Tl2ZnSiTe4 in I-42m (temperature: 600, bands: hse06, carriers: electrons, doping: 19) was studied in AMSET without the carriers' screening of phonons (r²SCAN's bands fitted to HSE06's, with spin-orbit coupling), where its AMSET-calculated electron mobility μe at 600 K equals 14 cm² V⁻¹ s⁻¹, its AMSET-calculated n-type mobility at 600 K along the axis with the second-highest mobility equals 14 cm² V⁻¹ s⁻¹, its Fröhlich scattering fraction for electrons in the impurity-free crystal at 600 K equals 97 %, its polar optical phonon scattering rate of electrons in the pure crystal at 600 K equals 228.8 per ps, its μe (n = 10¹⁹ cm⁻³, 600 K, AMSET) equals 14 cm² V⁻¹ s⁻¹ and its electrical conductivity at an electron concentration of 10¹⁹ cm⁻³ and 600 K (AMSET) equals 23 S/cm.
Ba4Bi2Te in I-42d (temperature: 600, bands: hse06, carriers: electrons, doping: 19) was studied in AMSET without the carriers' screening of phonons (r²SCAN's bands fitted to HSE06's, with spin-orbit coupling), where its AMSET-calculated electron mobility μe at 600 K equals 6 cm² V⁻¹ s⁻¹, its AMSET-calculated n-type mobility at 600 K along the axis with the second-highest mobility equals 5 cm² V⁻¹ s⁻¹, its Fröhlich scattering fraction for electrons in the impurity-free crystal at 600 K equals 97 %, its polar optical phonon scattering rate of electrons in the pure crystal at 600 K equals 286.5 per ps, its μe (n = 10¹⁹ cm⁻³, 600 K, AMSET) equals 5 cm² V⁻¹ s⁻¹ and its electrical conductivity at an electron concentration of 10¹⁹ cm⁻³ and 600 K (AMSET) equals 9 S/cm.
Th3P4-type Th₃As₄ (temperature: 600, bands: hse06, carriers: electrons, doping: 19) was studied in AMSET without the carriers' screening of phonons (r²SCAN's bands fitted to HSE06's, with spin-orbit coupling), where its AMSET-calculated electron mobility μe at 600 K equals 105 cm² V⁻¹ s⁻¹, its AMSET-calculated n-type mobility at 600 K along the axis with the second-highest mobility equals 105 cm² V⁻¹ s⁻¹, its Fröhlich scattering fraction for electrons in the impurity-free crystal at 600 K equals 98 %, its polar optical phonon scattering rate of electrons in the pure crystal at 600 K equals 48.1 per ps, its μe (n = 10¹⁹ cm⁻³, 600 K, AMSET) equals 96 cm² V⁻¹ s⁻¹ and its electrical conductivity at an electron concentration of 10¹⁹ cm⁻³ and 600 K (AMSET) equals 155 S/cm.
Within AMSET without the carriers' screening of phonons (r²SCAN's bands fitted to HSE06's, with spin-orbit coupling), PbSnS₂ in P2₁/c (temperature: 600, bands: hse06, carriers: electrons, doping: 19) is found to have an AMSET-calculated electron mobility μe at 600 K of 32 cm² V⁻¹ s⁻¹, an AMSET-calculated n-type mobility at 600 K along the axis with the second-highest mobility of 30 cm² V⁻¹ s⁻¹, a Fröhlich scattering fraction for electrons in the impurity-free crystal at 600 K of 98 %, a polar optical phonon scattering rate of electrons in the pure crystal at 600 K of 130.8 per ps, a μe (n = 10¹⁹ cm⁻³, 600 K, AMSET) of 30 cm² V⁻¹ s⁻¹ and an electrical conductivity at an electron concentration of 10¹⁹ cm⁻³ and 600 K (AMSET) of 48 S/cm.
Mg₃SbAs in P3m1 (temperature: 600, bands: hse06, carriers: electrons, doping: 19) was studied in AMSET without the carriers' screening of phonons (r²SCAN's bands fitted to HSE06's, with spin-orbit coupling), where its AMSET-calculated electron mobility μe at 600 K equals 51 cm² V⁻¹ s⁻¹, its AMSET-calculated n-type mobility at 600 K along the axis with the second-highest mobility equals 52 cm² V⁻¹ s⁻¹, its Fröhlich scattering fraction for electrons in the impurity-free crystal at 600 K equals 84 %, its polar optical phonon scattering rate of electrons in the pure crystal at 600 K equals 112.1 per ps, its μe (n = 10¹⁹ cm⁻³, 600 K, AMSET) equals 48 cm² V⁻¹ s⁻¹ and its electrical conductivity at an electron concentration of 10¹⁹ cm⁻³ and 600 K (AMSET) equals 76 S/cm.
Within AMSET without the carriers' screening of phonons (r²SCAN's bands fitted to HSE06's, with spin-orbit coupling), SrPb₄Se₅ in P4/mmm is found to have an AMSET-calculated electron mobility μe at 600 K of 134 cm² V⁻¹ s⁻¹, a (S²σ)_max (n-type, T = 600 K, AMSET) of 5.4 μW/(cm K²), a Seebeck coefficient calculated with AMSET at 600 K and an electron concentration of 10¹⁹ cm⁻³ of -159 μV K⁻¹, a maximum n-type thermoelectric figure of merit at 600 K for an assumed κL of 0.20, an AMSET-calculated n-type mobility at 600 K along the axis with the second-highest mobility of 139 cm² V⁻¹ s⁻¹ and a polar optical phonon scattering rate of electrons in the pure crystal at 600 K of 111.1 per ps.
CdZnSb₂ in P2₁/c (temperature: 600, bands: hse06, carriers: electrons, doping: 19) was studied in AMSET without the carriers' screening of phonons (r²SCAN's bands fitted to HSE06's, with spin-orbit coupling), where its AMSET-calculated electron mobility μe at 600 K equals 304 cm² V⁻¹ s⁻¹, its AMSET-calculated n-type mobility at 600 K along the axis with the second-highest mobility equals 309 cm² V⁻¹ s⁻¹, its Fröhlich scattering fraction for electrons in the impurity-free crystal at 600 K equals 92 %, its polar optical phonon scattering rate of electrons in the pure crystal at 600 K equals 27.0 per ps, its μe (n = 10¹⁹ cm⁻³, 600 K, AMSET) equals 259 cm² V⁻¹ s⁻¹ and its electrical conductivity at an electron concentration of 10¹⁹ cm⁻³ and 600 K (AMSET) equals 415 S/cm.
Cu2ZnSiSe2S2 in C2 was studied in AMSET without the carriers' screening of phonons (r²SCAN's bands fitted to HSE06's, with spin-orbit coupling), where its AMSET-calculated electron mobility μe at 600 K equals 138 cm² V⁻¹ s⁻¹, its (S²σ)_max (n-type, T = 600 K, AMSET) equals 5.8 μW/(cm K²), its Seebeck coefficient calculated with AMSET at 600 K and an electron concentration of 10¹⁹ cm⁻³ equals -193 μV K⁻¹, its maximum n-type thermoelectric figure of merit at 600 K for an assumed κL equals 0.28, its AMSET-calculated n-type mobility at 600 K along the axis with the second-highest mobility equals 143 cm² V⁻¹ s⁻¹ and its polar optical phonon scattering rate of electrons in the pure crystal at 600 K equals 53.1 per ps.
HgZnSnTe₄ in P4̄2₁m (temperature: 600, bands: hse06, carriers: electrons, doping: 19) was studied in AMSET without the carriers' screening of phonons (r²SCAN's bands fitted to HSE06's, with spin-orbit coupling), where its AMSET-calculated electron mobility μe at 600 K equals 35 cm² V⁻¹ s⁻¹, its AMSET-calculated n-type mobility at 600 K along the axis with the second-highest mobility equals 45 cm² V⁻¹ s⁻¹, its Fröhlich scattering fraction for electrons in the impurity-free crystal at 600 K equals 96 %, its polar optical phonon scattering rate of electrons in the pure crystal at 600 K equals 109.4 per ps, its μe (n = 10¹⁹ cm⁻³, 600 K, AMSET) equals 31 cm² V⁻¹ s⁻¹ and its electrical conductivity at an electron concentration of 10¹⁹ cm⁻³ and 600 K (AMSET) equals 49 S/cm.
CaPb₄Se₅ in I4/m (temperature: 600, bands: hse06, carriers: electrons, doping: 19) was studied in AMSET without the carriers' screening of phonons (r²SCAN's bands fitted to HSE06's, with spin-orbit coupling), where its AMSET-calculated electron mobility μe at 600 K equals 49 cm² V⁻¹ s⁻¹, its AMSET-calculated n-type mobility at 600 K along the axis with the second-highest mobility equals 34 cm² V⁻¹ s⁻¹, its Fröhlich scattering fraction for electrons in the impurity-free crystal at 600 K equals 97 %, its polar optical phonon scattering rate of electrons in the pure crystal at 600 K equals 149.2 per ps, its μe (n = 10¹⁹ cm⁻³, 600 K, AMSET) equals 47 cm² V⁻¹ s⁻¹ and its electrical conductivity at an electron concentration of 10¹⁹ cm⁻³ and 600 K (AMSET) equals 76 S/cm.
Within AMSET, without screening, in r²SCAN with spin-orbit coupling, In₄Se₅ in C2 (temperature: 600, carriers: electrons, doping: 19) is found to have an AMSET-calculated electron mobility μe at 600 K of 10 cm² V⁻¹ s⁻¹, a Seebeck coefficient calculated with AMSET at 600 K and an electron concentration of 10¹⁹ cm⁻³ of -403 μV K⁻¹ and a (S²σ)_max (n-type, T = 600 K, AMSET) of 7.8 μW/(cm K²).
Rh₇As₅Se₁₁ in R3 (temperature: 600, bands: hse06, carriers: electrons, doping: 19) was studied in AMSET without the carriers' screening of phonons (r²SCAN's bands fitted to HSE06's, with spin-orbit coupling), where its AMSET-calculated electron mobility μe at 600 K equals 87 cm² V⁻¹ s⁻¹, its AMSET-calculated n-type mobility at 600 K along the axis with the second-highest mobility equals 80 cm² V⁻¹ s⁻¹, its Fröhlich scattering fraction for electrons in the impurity-free crystal at 600 K equals 90 %, its polar optical phonon scattering rate of electrons in the pure crystal at 600 K equals 22.6 per ps, its μe (n = 10¹⁹ cm⁻³, 600 K, AMSET) equals 66 cm² V⁻¹ s⁻¹ and its electrical conductivity at an electron concentration of 10¹⁹ cm⁻³ and 600 K (AMSET) equals 106 S/cm.
Tl2CaSe2 in R-3m (temperature: 600, bands: hse06, carriers: electrons, doping: 19) was studied in AMSET without the carriers' screening of phonons (r²SCAN's bands fitted to HSE06's, with spin-orbit coupling), where its AMSET-calculated electron mobility μe at 600 K equals 5 cm² V⁻¹ s⁻¹, its AMSET-calculated n-type mobility at 600 K along the axis with the second-highest mobility equals 5 cm² V⁻¹ s⁻¹, its Fröhlich scattering fraction for electrons in the impurity-free crystal at 600 K equals 84 %, its polar optical phonon scattering rate of electrons in the pure crystal at 600 K equals 318.5 per ps, its μe (n = 10¹⁹ cm⁻³, 600 K, AMSET) equals 5 cm² V⁻¹ s⁻¹ and its electrical conductivity at an electron concentration of 10¹⁹ cm⁻³ and 600 K (AMSET) equals 8 S/cm.
MgHg2CdSe4 in I-42m was studied in AMSET without the carriers' screening of phonons (r²SCAN's bands fitted to HSE06's, with spin-orbit coupling), where its AMSET-calculated electron mobility μe at 600 K equals 124 cm² V⁻¹ s⁻¹, its (S²σ)_max (n-type, T = 600 K, AMSET) equals 2.8 μW/(cm K²), its Seebeck coefficient calculated with AMSET at 600 K and an electron concentration of 10¹⁹ cm⁻³ equals -130 μV K⁻¹, its maximum n-type thermoelectric figure of merit at 600 K for an assumed κL equals 0.14, its AMSET-calculated n-type mobility at 600 K along the axis with the second-highest mobility equals 126 cm² V⁻¹ s⁻¹ and its polar optical phonon scattering rate of electrons in the pure crystal at 600 K equals 117.2 per ps.
Within AMSET without the carriers' screening of phonons (r²SCAN's bands fitted to HSE06's, with spin-orbit coupling), In₄Al₄SnSiTe₈ in P4̄ (temperature: 600, bands: hse06, carriers: electrons, doping: 19) is found to have an AMSET-calculated electron mobility μe at 600 K of 106 cm² V⁻¹ s⁻¹, an AMSET-calculated n-type mobility at 600 K along the axis with the second-highest mobility of 113 cm² V⁻¹ s⁻¹, a Fröhlich scattering fraction for electrons in the impurity-free crystal at 600 K of 97 %, a polar optical phonon scattering rate of electrons in the pure crystal at 600 K of 56.2 per ps, a μe (n = 10¹⁹ cm⁻³, 600 K, AMSET) of 69 cm² V⁻¹ s⁻¹ and an electrical conductivity at an electron concentration of 10¹⁹ cm⁻³ and 600 K (AMSET) of 110 S/cm.
Within AMSET without the carriers' screening of phonons (r²SCAN's bands fitted to HSE06's, with spin-orbit coupling), CdZnSb4 in P21/c is found to have an AMSET-calculated electron mobility μe at 600 K of 327 cm² V⁻¹ s⁻¹, a Seebeck coefficient calculated with AMSET at 600 K and an electron concentration of 10¹⁹ cm⁻³ of -268 μV K⁻¹, an AMSET-calculated n-type mobility at 600 K along the axis with the second-highest mobility of 274 cm² V⁻¹ s⁻¹, a polar optical phonon scattering rate of electrons in the pure crystal at 600 K of 18.3 per ps and a Fröhlich scattering fraction for electrons in the impurity-free crystal at 600 K of 90 %.